First-principles data

α-cristobalite SiO2(101) with 4.9 Q³ silanols/nm², O atom (bonded to O and Si of the surface) of adsorbed atomic O, adsorbed at a surface density of 0.61 × 10¹⁴ per cm² by r2SCAN ΔSCF on r2SCAN+rVV10 geometries (remark: not checked against measurements; at best metastable, as a reacted form is lower; a bond of the surface opens; less sure, as electrons probably drifted into a level that the hole pulls down) => O 1s CLS relative to O coordinated to 2 H in an isolated H2O molecule -1.04 eV, electronic relaxation part of the oxygen 1s XPS shift, referenced to O attached to 2 H in H2O vapour -2.86 eV
amorphous InGaZnO4, O atom (of a hydroxyl; neighbours Ga at 2.01 Å (which has 5 O), Zn at 2.01 Å (4 O), Zn at 2.10 Å (5 O); H at 0.971 Å; 0.97 Å from the defect) at interstitial H (charge +1; as a hydroxyl; nearest metals Ga at 2.4 Å, Zn at 2.4 Å, Zn at 2.5 Å, Zn at 2.8 Å and Ga at 2.9 Å) by LAK ΔSCF on r2SCAN geometries (remark: a learned potential made the glass; without the cell's charged background, about 0.2 eV higher per unit of positive charge) => O 1s chemical shift in binding energy, referenced to the average of all O sites in the defect-free film 1.62 eV